Simulation summary

* Al₃Y intermetallic (P6₃/mmc, hexagonal), Al excess of 0.2 at.%: PBEsol + transition-state theory with r²SCAN vibrations (remark: the same calculation in r2SCAN missed its lab check on diffusion in compounds; a lower path may exist) activation energy for net-transport (non-tracer) diffusion of Al along the c axis at 300 °C 2.83 eV, log10 of the mass-transport (non-tracer) diffusion coefficient of Al along the c axis in cm²/s at 100 °C -38.1, log10 of the mass-transport (non-tracer) diffusion coefficient of Al along the c axis in cm²/s at 300 °C -24.8, log10 of the mass-transport (non-tracer) diffusion coefficient of Al along the c axis in cm²/s at 400 °C -21.1
* Cu₃Al intermetallic (Pmmn, orthorhombic), stoichiometric compound, cell setting with a < b: PBEsol + transition-state theory with r²SCAN vibrations (remark: the same calculation in r2SCAN missed its lab check on diffusion in compounds; leaves out a mechanism that could be faster; a lower path may exist) Ea of the net-transport (non-tracer) diffusivity of Al along a at 300 °C 2.22 eV, base-10 logarithm of the net-transport diffusion coefficient of aluminum along [100], as distinct from its tracer value, in cm²/s at 100 °C -31.5, base-10 logarithm of the net-transport diffusion coefficient of aluminum along [100], as distinct from its tracer value, in cm²/s at 300 °C -21.0, base-10 logarithm of the net-transport diffusion coefficient of aluminum along [100], as distinct from its tracer value, in cm²/s at 400 °C -18.1
* Al3Ni (Pnma), 0.2 at.% excess Ni: RPBE + transition-state theory with r²SCAN vibrations (remark: the same calculation in r2SCAN missed its lab check on diffusion in compounds; leaves out a mechanism that could be faster; a lower path may exist) Arrhenius activation energy of the b-axis net-transport diffusion coefficient (not the tracer one) of Al at 300 °C 1.63 eV, log₁₀(Db / cm² s⁻¹) for net Al transport at 100 °C (non-tracer) -24.0, log₁₀(Db / cm² s⁻¹) for net Al transport at 300 °C (non-tracer) -16.3, log₁₀(Db / cm² s⁻¹) for net Al transport at 400 °C (non-tracer) -14.2
* PtAl intermetallic (P2₁3, cubic), Pt excess of 0.2 at.%: PBEsol + transition-state theory with r²SCAN vibrations (remark: the same calculation in r2SCAN missed its lab check on diffusion in compounds; a lower path may exist) local Arrhenius slope at 300 °C, as an activation energy, of the net-transport (not tracer) diffusivity of Al 2.12 eV, log₁₀(D / cm² s⁻¹) for net Al transport at 100 °C (non-tracer) -31.2, log₁₀(D / cm² s⁻¹) for net Al transport at 300 °C (non-tracer) -21.3, log₁₀(D / cm² s⁻¹) for net Al transport at 400 °C (non-tracer) -18.5
* Pd2Al3 (P-3m1), 0.2 at.% excess Al: RPBE + transition-state theory with r²SCAN vibrations (remark: the same calculation in r2SCAN missed its lab check on diffusion in compounds; a lower path may exist) local Arrhenius slope −kB ∂ln D/∂(1/T) at 300 °C for net-transport, non-tracer D of Al within the basal plane 1.10 eV, lg(D⊥c/(cm²/s)) of Al, net-transport non-tracer diffusivity, T = 100 °C -16.7, lg(D⊥c/(cm²/s)) of Al, net-transport non-tracer diffusivity, T = 300 °C -11.5, lg(D⊥c/(cm²/s)) of Al, net-transport non-tracer diffusivity, T = 400 °C -10.1
* Os2Al3 (I4/mmm), 0.2 at.% excess Al: RPBE + transition-state theory with r²SCAN vibrations (remark: the same calculation in r2SCAN missed its lab check on diffusion in compounds; uses lower magnetic states in which it wasn't relaxed; a lower path may exist) local Arrhenius slope −kB ∂ln D/∂(1/T) at 300 °C for net-transport, non-tracer D of Al within the basal plane 2.63 eV, lg(D⊥c/(cm²/s)) of Al, net-transport non-tracer diffusivity, T = 100 °C -42.1, lg(D⊥c/(cm²/s)) of Al, net-transport non-tracer diffusivity, T = 300 °C -29.7, lg(D⊥c/(cm²/s)) of Al, net-transport non-tracer diffusivity, T = 400 °C -26.3
* Ni5Al3 (Cmmm), stoichiometric crystal, with the a axis shorter than b: PBEsol + transition-state theory with r²SCAN vibrations (remark: the same calculation in r2SCAN missed its lab check on diffusion in compounds; a lower path may exist) Ea of the net-transport (non-tracer) diffusivity of Al along a at 300 °C 3.65 eV, base-10 logarithm of the net-transport diffusion coefficient of aluminum along [100], as distinct from its tracer value, in cm²/s at 100 °C -49.7, base-10 logarithm of the net-transport diffusion coefficient of aluminum along [100], as distinct from its tracer value, in cm²/s at 300 °C -32.5, base-10 logarithm of the net-transport diffusion coefficient of aluminum along [100], as distinct from its tracer value, in cm²/s at 400 °C -27.7
* ZrAl intermetallic (Cmcm, orthorhombic), Zr excess of 0.2 at.%: r²SCAN + transition-state theory with r²SCAN vibrations (remark: this method missed its lab check on diffusion in compounds; a lower path may exist) Ea of the net-transport (non-tracer) diffusivity of Al along a at 300 °C 2.98 eV, base-10 logarithm of the net-transport diffusion coefficient of aluminum along [100], as distinct from its tracer value, in cm²/s at 100 °C -43.8, base-10 logarithm of the net-transport diffusion coefficient of aluminum along [100], as distinct from its tracer value, in cm²/s at 300 °C -29.7, base-10 logarithm of the net-transport diffusion coefficient of aluminum along [100], as distinct from its tracer value, in cm²/s at 400 °C -25.8, D0 of Al along the a axis for net transport (not tracer diffusion) 0.0003 cm²/s, activation volume for net-transport (non-tracer) diffusion of Al along the a axis 0.61 atomic volumes
* Ru₂Al₃ intermetallic (I4/mmm, tetragonal), Ru excess of 0.2 at.%: r²SCAN + transition-state theory with r²SCAN vibrations (remark: this method missed its lab check on diffusion in compounds; a lower path may exist; uses lower magnetic states in which it wasn't relaxed) activation energy for net-transport (non-tracer) diffusion of Al along the c axis at 300 °C 3.72 eV, log10 of the mass-transport (non-tracer) diffusion coefficient of Al along the c axis in cm²/s at 100 °C -51.1, log10 of the mass-transport (non-tracer) diffusion coefficient of Al along the c axis in cm²/s at 300 °C -33.6, log10 of the mass-transport (non-tracer) diffusion coefficient of Al along the c axis in cm²/s at 400 °C -28.7, D0 of Al for net transport (not tracer), ∥ c 0.1 cm²/s, activation volume of the non-tracer, net-transport diffusivity of Al in the [001] direction 1.01 atomic volumes
* Pt2Al3 (P-3m1), 0.2 at.% excess Pt: PBEsol + transition-state theory with r²SCAN vibrations (remark: the same calculation in r2SCAN missed its lab check on diffusion in compounds; a lower path may exist) activation energy for net-transport (non-tracer) diffusion of Al along the c axis at 300 °C 2.32 eV, log10 of the mass-transport (non-tracer) diffusion coefficient of Al along the c axis in cm²/s at 100 °C -32.6, log10 of the mass-transport (non-tracer) diffusion coefficient of Al along the c axis in cm²/s at 300 °C -22.2, log10 of the mass-transport (non-tracer) diffusion coefficient of Al along the c axis in cm²/s at 400 °C -19.1
* Al₄Ca intermetallic (I4/mmm, tetragonal), stoichiometric compound: PBEsol + transition-state theory with r²SCAN vibrations (remark: the same calculation in r2SCAN missed its lab check on diffusion in compounds; a lower path may exist) local Arrhenius slope −kB ∂ln D/∂(1/T) at 300 °C for net-transport, non-tracer D of Al within the basal plane 0.59 eV, lg(D⊥c/(cm²/s)) of Al, net-transport non-tracer diffusivity, T = 100 °C -11.2, lg(D⊥c/(cm²/s)) of Al, net-transport non-tracer diffusivity, T = 300 °C -8.4, lg(D⊥c/(cm²/s)) of Al, net-transport non-tracer diffusivity, T = 400 °C -7.6
* Zr₃Al intermetallic (Pm3̄m, cubic), Zr excess of 0.2 at.%: r²SCAN + transition-state theory with r²SCAN vibrations (remark: this method missed its lab check on diffusion in compounds; leaves out a mechanism that could be faster; a lower path may exist) local Arrhenius slope at 300 °C, as an activation energy, of the net-transport (not tracer) diffusivity of Al 4.40 eV, log₁₀(D / cm² s⁻¹) for net Al transport at 100 °C (non-tracer) -55.8, log₁₀(D / cm² s⁻¹) for net Al transport at 300 °C (non-tracer) -36.5, log₁₀(D / cm² s⁻¹) for net Al transport at 400 °C (non-tracer) -30.7, D0 of Al for net transport (not tracer diffusion) 100 cm²/s, activation volume describing the pressure dependence of the net-transport, non-tracer diffusivity of Al 0.69 atomic volumes